Calculated properties

Within DFT (PBEsol), the (001) surface plane of Mo<sub>2</sub>W [Fmmm, #69] (13.3 Å thin film) is found to have a mean distance to the nearest neighbour of 2.665 Å, a distance between the film's outermost nuclei of 10.92 Å and a shortest distance between two atoms of 2.642 Å. Within DFT (PBEsol), the (101) surface plane of HfO<sub>4</sub>W [P4/mmm, #123] (11.5 Å thin film) is found to have a mean distance to the nearest neighbour of 2.062 Å, a distance between the film's outermost nuclei of 10.37 Å and a shortest distance between two atoms of 1.926 Å.